Computed values

MoAl<sub>4</sub> [Cm] (r2SCAN structure, axes c < a < b) was studied in hybrid DFT (HSE06), where its ρ·λ (constant-MFP model, with ρ taken as 3/Tr σ) equals 37.5 ×10⁻¹⁶ Ω m².

Mg [Im-3m] was studied in RPBE (remark: not checked against measurements; the phonons aren't converged; the lattice has imaginary phonons at 295 K in one or more functionals), where its product of bulk resistivity and electron mean free path, ρ₀λ, for constant mean free path equals 8.60 ×10⁻¹⁶ Ω m².

Hf2Pt3 [I4/mmm] (r2SCAN structure) was studied in r2SCAN with spin–orbit coupling (remark: the lattice has imaginary phonons at 295 K in one or more functionals), where its a-axis ρ₀λ figure of merit in the constant-mean-free-path approximation equals 11.6 ×10⁻¹⁶ Ω m², its ρλ along the c axis at constant λ equals 21.3 ×10⁻¹⁶ Ω m² and its ρ·λ (constant-MFP model, with ρ taken as 3/Tr σ) equals 13.6 ×10⁻¹⁶ Ω m².

CsCl-type ScPd was studied in DFT (r2SCAN) (remark: not checked against measurements), where its product of bulk resistivity and electron mean free path, ρ₀λ, for constant mean free path equals 7.85 ×10⁻¹⁶ Ω m².